First-principles data

PBEsol predicts that FePt6Pd (Pmm2) has a formation energy of -0.04 eV/atom.

HSE06 gives UOsB4 (Cmmm) (remark: doubtful: it includes the strain energy of another functional's geometry) a formation energy of -0.57 eV/atom.

vdW-DF-C09 predicts that Co4In3Sn2Sb (P3m1) has a formation energy of 0.12 eV/atom.

PBEsol predicts that CoPt6Ni5 (Immm) has a formation energy of -0.09 eV/atom.

r2SCAN predicts that Cd5HgSSe5 (P3m1) has a formation energy of -0.66 eV/atom.

PET-OMat-S (machine-learned potential) gives Li2MgCl4 (Cmmm) a formation energy of -2.00 eV/atom.

PET-OMat-S (machine-learned potential) predicts that Mg4RhPd2Ag (R-3m) has a formation energy of -0.54 eV/atom.

PBEsol gives Nb3CrN3 (Immm) a formation energy of -1.02 eV/atom.

r2SCAN gives Pb2STe (Pmc21) a formation energy of -0.51 eV/atom.

LDA gives PbSrSTe (R3m) a formation energy of -1.32 eV/atom.

BEEF-vdW gives WCu3 (P4/mmm) a formation energy of 0.21 eV/atom.

r2SCAN gives Zr2MoSb (P4/mmm) a formation energy of -0.40 eV/atom.